First-principles data

According to HSE06 + Boltzmann transport with a constant mean free path, ZrRhGa (P-62m) (r2SCAN structure) (remark: the same calculation in r2SCAN missed its lab check; so anisotropic that a polycrystal's value can lie far from the mean) has an ordinary Hall effect (OHE) coefficient in a weak a-axis magnetic field at 295 K (negative for electrons) of -1.77 ×10⁻¹⁰ m³/C, a low-field ordinary Hall coefficient R$_H$ at 295 K for B ∥ c of 8.13 ×10⁻¹⁰ m³/C and an ordinary R$_H$ at 295 K (low-field limit, directional average, negative if electron-like) of 1.53 ×10⁻¹⁰ m³/C.

At the HSE06 + Boltzmann transport with a constant relaxation time level, AlIr$_5$Mg$_2$B$_2$ (#127) (crystal structure from r2SCAN) (remark: the same calculation in r2SCAN missed its lab check on Hall coefficients for a constant mean free path; a component's sign depends on the scattering that is assumed; so anisotropic that a polycrystal's value can lie far from the mean) shows an ordinary Hall effect (OHE) coefficient in a weak a-axis magnetic field at 295 K (negative for electrons) of 2.93 ×10⁻¹⁰ m³/C, a low-field ordinary Hall coefficient R$_H$ at 295 K for B ∥ c of 5.13 ×10⁻¹⁰ m³/C and an ordinary R$_H$ at 295 K (low-field limit, directional average, negative if electron-like) of 3.67 ×10⁻¹⁰ m³/C.

At the LAK + Boltzmann transport with a constant relaxation time level, YAuIn (P-62m) (r2SCAN structure) (remark: the same calculation in r2SCAN missed its lab check on Hall coefficients for a constant mean free path; so anisotropic that a polycrystal's value can lie far from the mean) shows an ordinary Hall effect (OHE) coefficient in a weak a-axis magnetic field at 295 K (negative for electrons) of 3.52 ×10⁻¹⁰ m³/C, a low-field ordinary Hall coefficient R$_H$ at 295 K for B ∥ c of 80.3 ×10⁻¹⁰ m³/C and an ordinary R$_H$ at 295 K (low-field limit, directional average, negative if electron-like) of 29.1 ×10⁻¹⁰ m³/C.

At the HSE06 + Boltzmann transport with a constant relaxation time level, Ni$_2$GeP (#57) (r2SCAN-optimized geometry, lattice parameters a > b > c) (remark: the same calculation in r2SCAN missed its lab check on Hall coefficients for a constant mean free path) shows an ordinary Hall effect (OHE) coefficient in a weak a-axis magnetic field at 295 K (negative for electrons) of 0.651 ×10⁻¹⁰ m³/C, an ordinary R$_H$ (B ∥ b, B → 0, 295 K) of 0.278 ×10⁻¹⁰ m³/C, a low-field ordinary Hall coefficient R$_H$ at 295 K for B ∥ c of -0.801 ×10⁻¹⁰ m³/C and an ordinary R$_H$ at 295 K (low-field limit, directional average, negative if electron-like) of 0.043 ×10⁻¹⁰ m³/C.

According to PBEsol + Boltzmann transport with a constant relaxation time, CaNi12B6 (R-3m) (r2SCAN structure) (remark: the same calculation in r2SCAN missed its lab check on Hall coefficients for a constant mean free path) has an ordinary Hall effect (OHE) coefficient in a weak a-axis magnetic field at 295 K (negative for electrons) of -0.648 ×10⁻¹⁰ m³/C, a low-field ordinary Hall coefficient R$_H$ at 295 K for B ∥ c of 0.418 ×10⁻¹⁰ m³/C and an ordinary R$_H$ at 295 K (low-field limit, directional average, negative if electron-like) of -0.293 ×10⁻¹⁰ m³/C.

According to LAK + Boltzmann transport with a constant relaxation time, V2Al5Ge5 (Cmcm) (r2SCAN structure, axes a < c < b) (remark: the same calculation in r2SCAN missed its lab check on Hall coefficients for a constant mean free path; the mean Hall coefficient's sign depends on the scattering that is assumed) has an ordinary Hall effect (OHE) coefficient in a weak a-axis magnetic field at 295 K (negative for electrons) of 1.23 ×10⁻¹⁰ m³/C, an ordinary R$_H$ (B ∥ b, B → 0, 295 K) of 1.10 ×10⁻¹⁰ m³/C, a low-field ordinary Hall coefficient R$_H$ at 295 K for B ∥ c of 6.38 ×10⁻¹⁰ m³/C and an ordinary R$_H$ at 295 K (low-field limit, directional average, negative if electron-like) of 2.90 ×10⁻¹⁰ m³/C.

At the r²SCAN + SOC + Boltzmann transport with a constant relaxation time level, PbPdCa (#62) (at the r2SCAN equilibrium geometry, lattice constants ordered b < a < c) (remark: the same calculation in r2SCAN missed its lab check on Hall coefficients for a constant mean free path) shows an ordinary Hall effect (OHE) coefficient in a weak a-axis magnetic field at 295 K (negative for electrons) of 3.73 ×10⁻¹⁰ m³/C, an ordinary R$_H$ (B ∥ b, B → 0, 295 K) of -4.84 ×10⁻¹⁰ m³/C, a low-field ordinary Hall coefficient R$_H$ at 295 K for B ∥ c of -4.96 ×10⁻¹⁰ m³/C and an ordinary R$_H$ at 295 K (low-field limit, directional average, negative if electron-like) of -2.02 ×10⁻¹⁰ m³/C.

According to r²SCAN + SOC + Boltzmann transport with a constant mean free path, In$_2$Au$_2$Sr (#62) (at the r2SCAN equilibrium geometry, lattice constants ordered b < a < c) (remark: the same calculation in r2SCAN missed its lab check) has an ordinary Hall effect (OHE) coefficient in a weak a-axis magnetic field at 295 K (negative for electrons) of -0.697 ×10⁻¹⁰ m³/C, an ordinary R$_H$ (B ∥ b, B → 0, 295 K) of 1.04 ×10⁻¹⁰ m³/C, a low-field ordinary Hall coefficient R$_H$ at 295 K for B ∥ c of 0.767 ×10⁻¹⁰ m³/C and an ordinary R$_H$ at 295 K (low-field limit, directional average, negative if electron-like) of 0.371 ×10⁻¹⁰ m³/C.

At the HSE06 + Boltzmann transport with a constant mean free path level, Rh2As (Fm-3m) (r2SCAN structure) (remark: the same calculation in r2SCAN missed its lab check) shows an ordinary low-field Hall coefficient R$_H$ at 295 K (negative for electrons) of 2.74 ×10⁻¹⁰ m³/C.

At the r²SCAN + Boltzmann transport with a constant mean free path level, OsTa$_2$B$_2$ (#128) (crystal structure from r2SCAN) (remark: this method missed its lab check; the mean Hall coefficient's sign depends on the scattering that is assumed; the bands' parts of the mean Hall coefficient nearly cancel, so unequal scattering could change even its sign) shows an ordinary Hall effect (OHE) coefficient in a weak a-axis magnetic field at 295 K (negative for electrons) of 4.51 ×10⁻¹⁰ m³/C, a low-field ordinary Hall coefficient R$_H$ at 295 K for B ∥ c of -5.86 ×10⁻¹⁰ m³/C and an ordinary R$_H$ at 295 K (low-field limit, directional average, negative if electron-like) of 1.05 ×10⁻¹⁰ m³/C.

According to PBEsol + Boltzmann transport with a constant mean free path, YNiIn (P-62m) (r2SCAN structure) (remark: the same calculation in r2SCAN missed its lab check; so anisotropic that a polycrystal's value can lie far from the mean) has an ordinary Hall effect (OHE) coefficient in a weak a-axis magnetic field at 295 K (negative for electrons) of 1.00 ×10⁻¹⁰ m³/C, a low-field ordinary Hall coefficient R$_H$ at 295 K for B ∥ c of 6.53 ×10⁻¹⁰ m³/C and an ordinary R$_H$ at 295 K (low-field limit, directional average, negative if electron-like) of 2.84 ×10⁻¹⁰ m³/C.

At the HSE06 + Boltzmann transport with a constant mean free path level, Ag$_3$Sb (#59) (r2SCAN-relaxed structure, a < c < b) (remark: the same calculation in r2SCAN missed its lab check; a component's sign depends on the scattering that is assumed) shows an ordinary Hall effect (OHE) coefficient in a weak a-axis magnetic field at 295 K (negative for electrons) of -26.4 ×10⁻¹⁰ m³/C, an ordinary R$_H$ (B ∥ b, B → 0, 295 K) of 8.11 ×10⁻¹⁰ m³/C, a low-field ordinary Hall coefficient R$_H$ at 295 K for B ∥ c of 2.40 ×10⁻¹⁰ m³/C and an ordinary R$_H$ at 295 K (low-field limit, directional average, negative if electron-like) of -5.30 ×10⁻¹⁰ m³/C.

According to PBEsol + Boltzmann transport with a constant relaxation time, FeSi-type GaPt (crystal structure from r2SCAN) (remark: the same calculation in r2SCAN missed its lab check on Hall coefficients for a constant mean free path) has an ordinary low-field Hall coefficient R$_H$ at 295 K (negative for electrons) of 8.23 ×10⁻¹⁰ m³/C.

At the HSE06 + Boltzmann transport with a constant relaxation time level, ZnNi$_3$La$_3$ (#63) (relaxed using the r2SCAN functional, a the shortest axis and c the longest) (remark: the same calculation in r2SCAN missed its lab check on Hall coefficients for a constant mean free path; a component's sign depends on the scattering that is assumed) shows an ordinary Hall effect (OHE) coefficient in a weak a-axis magnetic field at 295 K (negative for electrons) of -2.69 ×10⁻¹⁰ m³/C, an ordinary R$_H$ (B ∥ b, B → 0, 295 K) of -2.16 ×10⁻¹⁰ m³/C, a low-field ordinary Hall coefficient R$_H$ at 295 K for B ∥ c of -2.39 ×10⁻¹⁰ m³/C and an ordinary R$_H$ at 295 K (low-field limit, directional average, negative if electron-like) of -2.41 ×10⁻¹⁰ m³/C.

According to r²SCAN + SOC + Boltzmann transport with a constant relaxation time, LuPt2B (P6222) (r2SCAN structure) (remark: the same calculation in r2SCAN missed its lab check on Hall coefficients for a constant mean free path; the mean Hall coefficient's sign depends on the scattering that is assumed) has an ordinary Hall effect (OHE) coefficient in a weak a-axis magnetic field at 295 K (negative for electrons) of -18.8 ×10⁻¹⁰ m³/C, a low-field ordinary Hall coefficient R$_H$ at 295 K for B ∥ c of 32.1 ×10⁻¹⁰ m³/C and an ordinary R$_H$ at 295 K (low-field limit, directional average, negative if electron-like) of -1.84 ×10⁻¹⁰ m³/C.

According to HSE06 + Boltzmann transport with a constant mean free path, Cs (#194) (crystal structure from r2SCAN) (remark: the same calculation in r2SCAN missed its lab check) has an ordinary Hall effect (OHE) coefficient in a weak a-axis magnetic field at 295 K (negative for electrons) of -7.10 ×10⁻¹⁰ m³/C, a low-field ordinary Hall coefficient R$_H$ at 295 K for B ∥ c of -5.81 ×10⁻¹⁰ m³/C and an ordinary R$_H$ at 295 K (low-field limit, directional average, negative if electron-like) of -6.67 ×10⁻¹⁰ m³/C.